Relaxed structures from a DFT study of these cases:
- an N vacancy with added 2 H near the interface of Al2O3 on GaN(0001)
- an N vacancy near the interface of Al2O3 on GaN(0001)

They can include metastable forms and reference structures, such as a clean host or a free molecule. Learned potentials proposed many of the starting structures, and made any amorphous part.

A periodic cell (Al52Ga75H6N74O79, charge -1), relaxed in HSE06:
286
Lattice="11.4785 0 0 -0.4415 11.47 0 -0.3313 -0.3754 23.6772" pbc="T T T"
N 7.886 5.504 0.036
N 0.804 10.101 0.031
N 8.764 2.472 0.123
N 2.529 4.029 0.103
N 4.775 6.268 0.14
N 6.977 8.567 0.138
N 6.557 0.193 0.229
N 0.348 1.699 0.202
N 10.992 4.804 0.159
N 1.705 7.08 0.245
N 3.925 9.396 0.156
N 10.062 7.84 0.288
N 9.169 10.9 0.278
Ga 5.171 1.496 0.681
Ga 2.167 2.21 0.718
Ga 7.371 3.75 0.683
Ga 2.556 10.639 0.738
Ga 10.498 3.026 0.796
Ga 4.325 4.484 0.755
Ga 9.597 6.013 0.82
Ga 6.576 6.76 0.761
Ga 3.513 7.594 0.777
Ga 0.364 8.364 0.846
Ga 5.684 9.845 0.816
Ga 10.979 11.346 0.806
Ga 8.318 0.744 0.857
Ga 1.255 5.29 0.878
Ga 8.699 9.092 0.881
N 5.191 1.453 2.665
N 2.117 2.213 2.677
N 10.523 2.995 2.74
N 7.405 3.737 2.678
N 4.316 4.495 2.707
N 6.571 6.793 2.71
N 3.532 7.602 2.671
N 5.678 9.881 2.745
N 2.547 10.632 2.697
N 10.96 11.386 2.745
N 8.304 0.709 2.779
N 1.272 5.347 2.829
N 9.637 6.019 2.764
N 0.366 8.348 2.764
N 8.733 9.104 2.796
Ga 3.436 0.94 3.345
Ga 5.643 3.227 3.342
Ga 4.794 6.285 3.328
Ga 6.521 0.2 3.369
Ga 0.361 1.704 3.374
Ga 8.74 2.5 3.379
Ga 2.551 3.993 3.385
Ga 10.987 4.776 3.423
Ga 7.863 5.507 3.369
Ga 10.073 7.816 3.387
Ga 6.966 8.577 3.396
Ga 3.899 9.374 3.354
Ga 0.802 10.113 3.406
Ga 9.186 10.89 3.402
Ga 1.801 7.196 3.568
N 6.513 0.183 5.317
N 3.422 0.889 5.302
N 0.331 1.66 5.332
N 8.719 2.457 5.332
N 5.628 3.218 5.3
N 2.527 3.873 5.321
N 7.865 5.505 5.318
N 4.816 6.264 5.266
N 9.976 7.822 5.326
N 6.944 8.59 5.337
N 3.889 9.366 5.3
N 9.167 10.88 5.35
N 10.928 4.687 5.369
N 0.762 10.083 5.354
Ga 3.347 7.509 5.773
Ga 5.172 1.44 5.945
Ga 4.273 4.509 5.913
H 0.664 6.731 5.904
Ga 6.535 6.788 5.934
Ga 8.271 0.676 5.964
Ga 2.1 2.131 5.981
Ga 10.483 2.922 5.992
Ga 7.39 3.736 5.951
Ga 9.63 6.015 5.97
Ga 0.271 8.297 5.981
Ga 8.702 9.096 5.971
Ga 5.62 9.866 5.954
Ga 2.542 10.58 5.965
Ga 10.932 11.363 6.003
Ga 1.202 5.107 6.146
H 2.477 6.114 6.143
N 3.383 7.586 7.843
N 8.271 0.655 7.92
N 5.157 1.443 7.898
N 7.395 3.731 7.906
N 4.283 4.5 7.869
N 9.589 6.006 7.929
N 6.515 6.806 7.887
N 8.741 9.081 7.927
N 5.613 9.874 7.906
N 2.515 10.617 7.92
N -0.095 -0.11 7.961
N 2.08 2.167 7.95
N 10.488 2.922 7.959
N 0.322 8.316 7.957
N 1.162 5.171 8.117
Ga 4.718 6.309 8.442
Ga 8.708 2.435 8.545
Ga 5.611 3.233 8.495
Ga 7.815 5.525 8.549
Ga 1.654 7.023 8.539
Ga 6.953 8.606 8.507
Ga 3.837 9.338 8.514
Ga 6.489 0.191 8.55
Ga 3.41 0.907 8.584
Ga 0.33 1.653 8.639
Ga 2.566 3.934 8.583
Ga 10.845 4.713 8.631
Ga 10.046 7.777 8.583
Ga 0.778 10.071 8.614
Ga 9.173 10.866 8.578
N 5.615 3.249 10.428
N 4.755 6.315 10.388
N 6.969 8.661 10.443
N 6.467 0.24 10.501
N 3.385 0.912 10.546
N 8.717 2.442 10.486
N 2.594 3.952 10.541
N 7.788 5.529 10.52
N 10.047 7.742 10.544
N 3.833 9.364 10.471
N 9.199 10.877 10.529
N 0.328 1.625 10.643
N 10.833 4.727 10.601
N 1.677 7.015 10.554
N 0.788 10.011 10.586
Ga 7.372 3.713 11.046
Ga 1.202 5.201 10.988
Ga 5.606 9.913 11.048
Ga 4.365 4.555 11.067
Ga 6.482 6.867 11.052
Ga 3.465 7.575 11.068
Ga 8.753 9.099 11.084
Ga 8.257 0.659 11.17
Ga 5.132 1.517 11.162
Ga 2.11 2.196 11.219
Ga 10.45 2.909 11.16
Ga 0.324 8.222 11.239
Ga 2.526 10.6 11.206
Ga 9.504 6.014 11.28
Ga -0.526 11.257 11.294
H 8.292 0.617 12.711
O 1.087 5.019 12.836
O 6.565 7.39 12.823
O 4.795 1.931 12.941
O 7.304 3.375 12.877
O 4.754 4.774 12.922
O 3.869 7.503 12.876
O 9.06 8.959 12.919
O 5.313 9.992 12.871
O 1.825 2.444 13.062
O 10.381 2.99 13.1
O 9.008 6.138 13.145
O -0.26 10.7 13.095
O 2.546 10.841 13.1
O 0.213 7.848 13.163
Al 5.591 3.305 13.742
Al 8.12 7.674 13.652
Al 0.499 3.583 13.788
Al 5.278 8.381 13.794
Al 8.707 2.909 13.891
Al 4.017 6.073 13.91
Al 0.826 6.371 13.928
Al 4.158 10.892 13.936
Al 10.558 9.195 14.06
Al 1.116 11.138 14.299
Al 2.825 2.403 14.544
O 8.641 1.335 14.751
O -0.304 5.242 14.828
O 2.416 6.202 14.758
O 6.959 8.62 14.847
Al 9.325 5.749 14.919
O 5.52 0.468 15.013
O 4.112 3.585 15.009
O 4.244 9.419 14.973
O 5.072 6.865 15.053
O 9.64 7.632 15.108
O 0.405 0.789 15.161
O 3.03 0.756 15.238
O 6.644 2.981 15.228
O 8.961 4.028 15.184
O 0.705 9.634 15.237
O 9.436 10.248 15.207
Al 10.134 0.503 15.357
O 1.338 3.152 15.367
Al 7.011 1.173 15.585
O 7.513 5.945 15.668
Al 7.96 9.637 15.93
Al 6.49 7.326 16.117
Al 7.458 4.223 16.297
Al 4.49 0.843 16.502
Al 2.412 6.486 16.508
O 7.253 11.092 16.544
Al 0.613 1.963 16.63
Al -0.175 5.054 16.628
Al 4.351 3.96 16.736
Al 4.059 9.156 16.661
O 10.319 1.428 16.835
O 2.57 8.216 16.843
O 0.748 6.464 16.921
Al 0.972 9.117 16.891
O 9.721 5.832 16.955
Al 9.614 7.616 17.023
O 7.964 8.28 17.077
O 6.147 1.431 17.201
O 3.821 2.37 17.303
O 5.318 8.053 17.347
O 5.926 4.515 17.387
O 3.245 5.225 17.412
O 10.768 8.904 17.439
O -0.046 3.538 17.503
O 3.972 10.752 17.458
O 8.511 3.822 17.773
Al 9.583 2.469 18.018
Al 7.159 0.367 18.066
O 1.485 1.385 18.105
O 1.552 9.865 18.474
O 8.503 1.193 18.745
Al 9.07 5.361 18.695
Al 3.328 2.343 18.999
O 9.699 7.225 18.996
Al 5.071 7.689 19.068
Al 10.273 9.309 19.124
Al 1.529 -0.009 19.206
Al 5.905 4.646 19.22
O 5.91 10.804 19.241
O 2.136 3.685 19.33
O 8.682 10.129 19.349
O -0.632 11.024 19.325
Al 0.313 3.476 19.387
O 10.725 4.972 19.423
Al 2.932 5.327 19.374
O 4.655 6.02 19.425
O 3.746 8.825 19.418
Al 4.089 10.667 19.353
O 10.566 2.204 19.508
O 1.685 6.653 19.464
O 3.391 0.619 19.59
Al 1.941 8.457 19.648
Al 9.861 0.511 19.679
O 4.821 3.28 19.687
O 7.555 5.206 19.71
Al -0.191 6.669 19.807
O 6.501 8.109 19.931
Al 7.115 9.7 19.865
O 0.116 8.502 20.075
O 1.586 -0.266 21.135
O 0.551 3.646 21.312
O 3.059 5.136 21.295
O 3.98 10.644 21.304
O 9.322 0.637 21.411
O 6.758 2.124 21.354
O 3.403 2.301 21.548
O 5.827 4.786 21.515
O 10.787 6.319 21.55
O 2.045 8.673 21.458
Al 5.257 2.957 21.58
O 8.996 3.871 21.599
O 7.25 9.768 21.629
Al 3.164 0.472 21.684
Al 7.626 5.137 21.662
O 8.031 6.931 21.72
O 4.836 7.656 21.725
O 10.033 9.269 21.732
Al 0.484 9.608 21.77
Al 8.369 2.151 21.917
Al 2.242 3.662 21.896
Al 6.642 8.078 21.888
Al 10.635 4.532 21.96
Al 4.494 5.905 21.965
Al 3.673 9.025 21.989
Al 9.64 7.531 22.145
Al 8.773 10.485 22.141
H 6.263 -0.205 22.888
H -0.01 1.306 22.861
H 1.341 6.7 22.906
N 5.273 2.878 23.649
N 3.102 0.53 23.651

A periodic cell (Al52Ga75H6N74O79, charge -1), relaxed in HSE06:
286
Lattice="11.4785 0 0 -0.4415 11.47 0 -0.3313 -0.3754 23.6772" pbc="T T T"
N 2.535 3.994 0.046
N 7.863 5.503 0.038
N 0.8 10.082 0.038
N 8.735 2.457 0.108
N 10.937 4.777 0.086
N 4.759 6.265 0.149
N 6.543 0.183 0.228
N 0.339 1.682 0.185
N 1.694 7.058 0.227
N 6.973 8.556 0.151
N 3.918 9.382 0.163
N 10.062 7.834 0.295
N 9.159 10.887 0.281
Ga 5.163 1.492 0.68
Ga 2.157 2.196 0.703
Ga 7.355 3.746 0.682
Ga 1.214 5.223 0.74
Ga 2.553 10.633 0.74
Ga 10.473 3.003 0.76
Ga 4.304 4.48 0.754
Ga 9.582 6.005 0.804
Ga 6.556 6.754 0.782
Ga 3.5 7.586 0.778
Ga 0.363 8.347 0.848
Ga 5.68 9.837 0.822
Ga 10.971 11.333 0.803
Ga 8.304 0.731 0.855
Ga 8.698 9.08 0.895
N 1.195 5.214 2.645
N 5.187 1.462 2.664
N 2.108 2.204 2.668
N 10.488 2.955 2.702
N 7.389 3.744 2.677
N 4.286 4.513 2.715
N 9.613 6.023 2.75
N 6.527 6.798 2.737
N 3.479 7.601 2.689
N 5.673 9.872 2.748
N 2.549 10.638 2.693
N 10.961 11.364 2.736
N 8.293 0.694 2.775
N 0.404 8.304 2.793
N 8.749 9.087 2.813
Ga 3.432 0.949 3.345
Ga 5.625 3.244 3.341
Ga 1.751 6.985 3.312
Ga 6.511 0.201 3.372
Ga 0.349 1.694 3.361
Ga 8.715 2.489 3.371
Ga 2.519 3.99 3.364
Ga 10.931 4.733 3.364
Ga 7.84 5.518 3.374
Ga 4.745 6.304 3.384
Ga 10.097 7.802 3.423
Ga 6.972 8.579 3.412
Ga 3.889 9.384 3.363
Ga 0.815 10.111 3.421
Ga 9.187 10.886 3.407
H 2.063 6.3 4.718
N 6.522 0.223 5.317
N 3.431 0.971 5.299
N 0.327 1.71 5.319
N 8.694 2.468 5.324
N 5.617 3.276 5.299
N 2.507 3.955 5.332
N 10.847 4.67 5.306
N 7.833 5.558 5.323
N 4.668 6.373 5.33
N 3.936 9.478 5.292
N 0.783 10.21 5.342
N 10.151 7.838 5.357
N 6.992 8.607 5.351
N 9.178 10.895 5.352
Ga 5.184 1.484 5.946
Ga 7.391 3.772 5.947
Ga 4.266 4.561 5.926
Ga 6.474 6.829 5.946
Ga 3.196 7.756 5.906
Ga 11.378 -0.062 6.001
Ga 8.278 0.687 5.966
Ga 2.092 2.185 5.984
Ga 10.454 2.931 5.978
Ga 1.111 5.117 6.03
Ga 9.638 6.056 5.958
Ga 0.582 8.358 6.038
Ga 8.794 9.085 5.972
Ga 5.667 9.903 5.957
Ga 2.558 10.664 5.962
H 0.781 6.654 6.083
N 8.286 0.672 7.922
N 5.173 1.463 7.898
N 2.09 2.187 7.949
N 10.5 2.945 7.947
N 7.408 3.751 7.901
N 4.299 4.516 7.876
N 9.611 6.026 7.918
N 6.529 6.822 7.895
N 3.408 7.576 7.912
N 8.762 9.095 7.928
N 5.629 9.89 7.91
N 2.534 10.639 7.924
N -0.082 -0.085 7.963
N 1.21 5.195 8.042
N 0.342 8.346 8.017
Ga 8.721 2.456 8.541
Ga 5.628 3.25 8.497
Ga 7.839 5.543 8.542
Ga 4.747 6.315 8.471
Ga 6.974 8.623 8.505
Ga 3.853 9.36 8.531
Ga 6.503 0.208 8.551
Ga 3.424 0.93 8.586
Ga 0.339 1.675 8.636
Ga 2.576 3.956 8.573
Ga 10.885 4.739 8.6
Ga 1.659 7.042 8.566
Ga 10.07 7.798 8.581
Ga 0.793 10.102 8.632
Ga 9.19 10.881 8.578
N 5.628 3.262 10.43
N 4.777 6.321 10.411
N 6.986 8.673 10.444
N 6.482 0.253 10.502
N 3.397 0.929 10.548
N 8.73 2.461 10.481
N 2.606 3.967 10.537
N 7.808 5.54 10.514
N 10.061 7.755 10.549
N 3.848 9.381 10.484
N 9.213 10.891 10.532
N 0.34 1.643 10.641
N 10.859 4.743 10.576
N 1.691 7.022 10.575
N 0.804 10.033 10.603
Ga 7.386 3.729 11.046
Ga 1.217 5.211 10.998
Ga 5.626 9.925 11.05
Ga 10.463 2.93 11.148
Ga 4.377 4.562 11.074
Ga 6.506 6.878 11.055
Ga 3.483 7.587 11.073
Ga 8.77 9.112 11.087
Ga 8.274 0.676 11.165
Ga 5.147 1.529 11.161
Ga 2.121 2.212 11.217
Ga 0.336 8.238 11.241
Ga 2.541 10.619 11.216
Ga 9.524 6.026 11.27
Ga -0.514 11.276 11.302
H 8.309 0.644 12.706
O 1.085 5.024 12.839
O 6.584 7.393 12.826
O 4.81 1.932 12.939
O 7.308 3.385 12.876
O 4.753 4.775 12.932
O 3.884 7.513 12.882
O 9.073 8.971 12.924
O 5.337 9.996 12.874
O 1.829 2.452 13.063
O 10.383 3 13.091
O 9.023 6.141 13.14
O -0.252 10.718 13.105
O 2.559 10.851 13.111
O 0.22 7.86 13.17
Al 5.594 3.306 13.743
Al 8.14 7.68 13.654
Al 0.498 3.588 13.787
Al 5.297 8.381 13.794
Al 8.71 2.907 13.885
Al 4.023 6.081 13.911
Al 0.827 6.378 13.93
Al 4.175 10.886 13.932
Al 10.57 9.209 14.061
Al 1.124 11.149 14.313
Al 2.817 2.408 14.552
O 8.637 1.334 14.75
O -0.303 5.245 14.827
O 2.421 6.204 14.755
Al 9.327 5.744 14.913
O 6.968 8.619 14.85
O 5.511 0.471 15.016
O 4.11 3.577 15.015
O 4.257 9.417 14.97
O 5.081 6.864 15.056
O 9.637 7.628 15.11
O 0.403 0.794 15.173
O 6.644 2.978 15.227
O 8.962 4.024 15.182
O 0.709 9.639 15.243
O 9.442 10.251 15.217
O 3.016 0.766 15.253
Al 10.132 0.508 15.36
O 1.33 3.159 15.368
Al 7.006 1.173 15.584
O 7.52 5.943 15.672
Al 7.965 9.636 15.934
Al 6.497 7.325 16.119
Al 7.456 4.222 16.292
Al 4.48 0.842 16.504
Al 2.414 6.487 16.504
O 7.246 11.088 16.542
Al 0.608 1.97 16.636
Al -0.168 5.058 16.624
Al 4.342 3.953 16.739
Al 4.065 9.152 16.656
O 10.309 1.447 16.832
O 2.577 8.215 16.84
O 0.746 6.478 16.91
Al 0.972 9.106 16.892
O 9.725 5.824 16.963
Al 9.614 7.609 17.021
O 7.967 8.278 17.082
O 6.14 1.429 17.202
O 3.812 2.366 17.315
O 5.322 8.053 17.348
O 5.919 4.513 17.379
O 3.232 5.218 17.414
O 10.767 8.896 17.441
O -0.026 3.553 17.511
O 3.97 10.746 17.455
O 8.5 3.818 17.775
Al 9.553 2.456 18.027
Al 7.143 0.355 18.064
O 1.466 1.388 18.118
O 1.548 9.856 18.475
O 8.488 1.176 18.749
Al 9.062 5.357 18.696
Al 3.339 2.335 19.017
O 9.698 7.217 18.998
Al 5.07 7.683 19.066
Al 10.269 9.3 19.124
Al 1.523 -0.017 19.205
Al 5.899 4.647 19.207
O 5.902 10.788 19.24
Al 4.082 10.652 19.349
O -0.638 11.015 19.325
Al 0.311 3.456 19.375
O 2.14 3.676 19.35
Al 2.927 5.325 19.369
O 4.649 6.016 19.418
O 3.74 8.812 19.419
O 8.677 10.117 19.356
O 10.549 2.195 19.502
O 10.704 4.953 19.455
O 1.672 6.644 19.46
O 3.384 0.601 19.583
Al 1.935 8.448 19.65
Al 9.852 0.498 19.68
O 4.826 3.28 19.683
O 7.539 5.216 19.704
Al -0.2 6.663 19.811
O 6.495 8.099 19.938
Al 7.109 9.689 19.869
O 0.111 8.497 20.08
O 1.581 -0.281 21.136
O 6.724 2.081 21.349
O 0.537 3.621 21.295
O 3.055 5.133 21.289
O 3.974 10.628 21.304
O 9.309 0.626 21.409
O 3.406 2.28 21.516
O 5.814 4.777 21.522
O 10.777 6.316 21.548
O 2.04 8.657 21.463
Al 5.247 2.947 21.575
O 8.948 3.851 21.567
O 7.241 9.758 21.635
Al 3.163 0.454 21.679
Al 7.606 5.136 21.661
O 8.027 6.925 21.727
O 4.832 7.645 21.734
O 10.028 9.262 21.738
Al 2.239 3.639 21.844
Al 0.478 9.594 21.772
Al 8.336 2.131 21.905
Al 10.596 4.512 21.888
Al 6.636 8.069 21.897
Al 4.485 5.896 21.973
Al 3.668 9.012 21.994
Al 9.636 7.526 22.15
Al 8.764 10.475 22.144
H -0.01 1.282 22.844
H 6.247 -0.214 22.887
H 1.345 6.733 22.888
N 3.097 0.519 23.644
N 5.257 2.876 23.65

A periodic cell (Al52Ga75H6N74O79, charge -2, net moment 1 μB), relaxed in HSE06:
286
Lattice="11.4785 0 0 -0.4415 11.47 0 -0.3313 -0.3754 23.6772" pbc="T T T"
N 7.88 5.5 0.033
N 0.803 10.092 0.024
N 8.755 2.461 0.117
N 2.538 4.006 0.067
N 10.969 4.788 0.122
N 4.77 6.263 0.138
N 6.975 8.56 0.139
N 6.552 0.183 0.229
N 0.344 1.688 0.189
N 1.7 7.065 0.222
N 3.922 9.386 0.155
N 10.062 7.833 0.282
N 9.165 10.89 0.277
Ga 5.169 1.49 0.685
Ga 2.163 2.2 0.711
Ga 7.369 3.746 0.689
Ga 2.556 10.631 0.741
Ga 10.492 3.015 0.788
Ga 4.319 4.479 0.754
Ga 1.242 5.257 0.822
Ga 9.597 6.008 0.818
Ga 6.568 6.755 0.772
Ga 3.499 7.582 0.788
Ga 0.369 8.35 0.849
Ga 5.68 9.835 0.826
Ga 10.978 11.337 0.807
Ga 8.313 0.734 0.861
Ga 8.701 9.081 0.891
N 5.191 1.454 2.664
N 2.117 2.194 2.665
N 10.507 2.974 2.724
N 7.401 3.738 2.677
N 4.312 4.496 2.701
N 1.243 5.268 2.735
N 6.56 6.792 2.716
N 3.508 7.593 2.675
N 5.674 9.872 2.749
N 2.551 10.628 2.691
N 10.958 11.378 2.737
N 8.298 0.699 2.779
N 9.633 6.019 2.757
N 0.376 8.338 2.757
N 8.738 9.095 2.802
Ga 3.435 0.933 3.349
Ga 5.637 3.234 3.348
Ga 6.514 0.193 3.375
Ga 0.358 1.698 3.369
Ga 8.733 2.493 3.38
Ga 2.541 3.984 3.365
Ga 10.978 4.758 3.407
Ga 7.862 5.512 3.375
Ga 4.771 6.295 3.352
Ga 10.097 7.813 3.408
Ga 6.969 8.574 3.406
Ga 3.887 9.356 3.364
Ga 0.806 10.104 3.406
Ga 9.188 10.884 3.406
Ga 1.768 7.089 3.577
N 6.513 0.193 5.32
N 3.429 0.907 5.304
N 0.328 1.676 5.325
N 8.706 2.457 5.331
N 5.625 3.243 5.303
N 2.531 3.88 5.301
N 10.901 4.666 5.345
N 7.868 5.527 5.322
N 4.786 6.31 5.282
N 10.053 7.843 5.342
N 6.968 8.599 5.346
N 3.9 9.388 5.301
N 0.77 10.144 5.34
N 9.17 10.888 5.352
Ga 3.23 7.566 5.84
Ga 5.175 1.459 5.943
Ga 7.392 3.754 5.947
Ga 4.258 4.55 5.911
H 0.606 6.678 5.937
Ga 6.519 6.802 5.935
Ga 11.378 -0.092 5.998
Ga 8.271 0.677 5.963
Ga 2.099 2.148 5.972
Ga 10.475 2.927 5.985
Ga 9.659 6.037 5.959
Ga 0.445 8.305 6.002
Ga 8.745 9.09 5.97
Ga 5.627 9.869 5.955
Ga 2.548 10.592 5.966
Ga 1.21 5.157 6.07
H 2.539 6.109 6.27
N 8.279 0.664 7.922
N 5.164 1.456 7.9
N 2.084 2.181 7.947
N 7.4 3.742 7.905
N 4.29 4.513 7.873
N 9.599 6.019 7.925
N 6.527 6.815 7.893
N 3.42 7.607 7.938
N 8.747 9.09 7.932
N 5.623 9.889 7.912
N 2.524 10.632 7.93
N -0.088 -0.096 7.963
N 10.49 2.931 7.957
N 0.325 8.335 8.007
N 1.168 5.186 8.102
Ga 6.497 0.202 8.547
Ga 8.713 2.446 8.539
Ga 5.615 3.247 8.49
Ga 7.83 5.536 8.541
Ga 4.735 6.319 8.46
Ga 1.667 7.038 8.536
Ga 6.961 8.615 8.503
Ga 3.85 9.362 8.538
Ga 3.413 0.923 8.58
Ga 0.335 1.666 8.631
Ga 2.563 3.956 8.567
Ga 10.862 4.727 8.611
Ga 10.058 7.789 8.581
Ga 0.786 10.086 8.623
Ga 9.183 10.874 8.574
N 5.62 3.257 10.43
N 4.771 6.315 10.412
N 6.976 8.668 10.447
N 6.476 0.249 10.503
N 3.389 0.926 10.549
N 8.72 2.452 10.484
N 2.598 3.961 10.539
N 7.798 5.535 10.519
N 3.843 9.387 10.5
N 9.206 10.886 10.531
N 0.333 1.637 10.643
N 10.838 4.734 10.595
N 1.684 7.023 10.574
N 10.05 7.749 10.554
N 0.797 10.028 10.602
Ga 7.376 3.723 11.043
Ga 1.206 5.21 10.98
Ga 10.453 2.921 11.148
Ga 4.367 4.559 11.069
Ga 6.495 6.872 11.053
Ga 3.474 7.585 11.061
Ga 8.761 9.107 11.083
Ga 5.619 9.923 11.052
Ga 8.266 0.669 11.164
Ga 5.139 1.525 11.157
Ga 2.114 2.209 11.214
Ga 0.331 8.232 11.231
Ga 2.532 10.617 11.216
Ga 9.513 6.019 11.274
Ga -0.521 11.27 11.294
H 8.304 0.635 12.706
O 1.08 5.02 12.833
O 6.576 7.389 12.828
O 4.813 1.923 12.941
O 7.301 3.384 12.879
O 4.742 4.768 12.936
O 3.879 7.512 12.879
O 9.063 8.97 12.924
O 5.341 9.996 12.882
O 1.825 2.448 13.066
O 10.376 2.991 13.097
O 9.012 6.14 13.148
O -0.258 10.711 13.102
O 2.555 10.856 13.119
O 0.212 7.859 13.174
Al 5.587 3.303 13.742
Al 8.131 7.678 13.651
Al 0.492 3.585 13.78
Al 5.29 8.378 13.791
Al 8.704 2.907 13.884
Al 4.015 6.082 13.907
Al 0.821 6.373 13.92
Al 4.174 10.883 13.931
Al 10.563 9.206 14.054
Al 1.116 11.153 14.306
Al 2.806 2.412 14.558
O 8.624 1.333 14.749
O -0.31 5.247 14.825
O 2.412 6.204 14.754
Al 9.321 5.745 14.917
O 6.961 8.616 14.852
O 5.498 0.47 15.024
O 4.105 3.57 15.024
O 4.25 9.414 14.972
O 5.073 6.861 15.056
O 9.632 7.63 15.113
O 0.387 0.801 15.151
O 6.636 2.979 15.232
O 8.957 4.023 15.183
O 0.705 9.651 15.245
O 9.435 10.248 15.213
Al 10.12 0.505 15.349
O 2.999 0.776 15.269
O 1.319 3.164 15.37
Al 6.996 1.173 15.586
O 7.512 5.939 15.677
Al 7.96 9.633 15.934
Al 6.49 7.322 16.117
Al 7.454 4.219 16.297
Al 4.468 0.845 16.512
Al 2.407 6.482 16.504
O 7.24 11.086 16.54
Al 0.598 1.956 16.625
Al -0.176 5.042 16.62
Al 4.346 3.951 16.745
Al 4.057 9.149 16.657
O 10.299 1.425 16.829
O 2.564 8.213 16.837
O 0.748 6.446 16.928
Al 0.97 9.124 16.893
O 9.721 5.824 16.956
Al 9.613 7.61 17.021
O 7.963 8.277 17.082
O 6.138 1.427 17.206
O 3.816 2.37 17.335
O 5.316 8.05 17.346
O 5.923 4.509 17.39
O 3.242 5.223 17.411
O 10.769 8.896 17.441
O -0.055 3.53 17.503
O 3.965 10.745 17.454
O 8.506 3.815 17.774
Al 9.573 2.461 18.021
Al 7.15 0.359 18.064
O 1.447 1.363 18.092
O 1.55 9.861 18.475
O 8.494 1.184 18.746
Al 9.07 5.355 18.693
Al 3.373 2.349 19.048
O 9.698 7.219 18.994
Al 5.07 7.684 19.067
Al 10.266 9.296 19.128
Al 1.521 -0.012 19.201
Al 5.912 4.651 19.222
O 5.902 10.793 19.238
O 2.145 3.674 19.329
O 8.674 10.12 19.337
Al 4.081 10.655 19.348
O -0.639 11.009 19.333
Al 0.315 3.459 19.377
O 10.723 4.96 19.422
Al 2.931 5.325 19.368
O 4.655 6.015 19.416
O 3.741 8.815 19.408
O 10.559 2.193 19.506
O 1.684 6.647 19.462
O 3.387 0.609 19.576
Al 1.937 8.451 19.647
Al 9.854 0.499 19.678
O 4.848 3.278 19.697
O 7.557 5.212 19.706
Al -0.192 6.661 19.803
O 6.499 8.102 19.928
Al 7.11 9.693 19.864
O 0.115 8.491 20.071
O 1.585 -0.271 21.129
O 6.752 2.099 21.349
O 0.548 3.635 21.294
O 3.064 5.128 21.283
O 3.975 10.632 21.296
O 9.316 0.626 21.407
O 3.405 2.288 21.509
O 5.828 4.785 21.514
O 10.779 6.311 21.538
O 2.044 8.668 21.454
Al 5.268 2.952 21.593
O 8.98 3.858 21.579
O 7.246 9.762 21.626
Al 3.163 0.459 21.685
Al 7.625 5.136 21.672
O 8.03 6.929 21.716
O 4.833 7.65 21.719
O 10.028 9.263 21.72
Al 0.483 9.604 21.772
Al 8.36 2.139 21.917
Al 2.243 3.649 21.872
Al 10.621 4.518 21.933
Al 6.639 8.073 21.894
Al 4.492 5.899 21.97
Al 3.67 9.016 21.995
Al 9.64 7.525 22.144
Al 8.769 10.476 22.144
H -0.012 1.293 22.849
H 6.258 -0.215 22.889
H 1.345 6.709 22.883
N 3.104 0.522 23.641
N 5.271 2.872 23.642
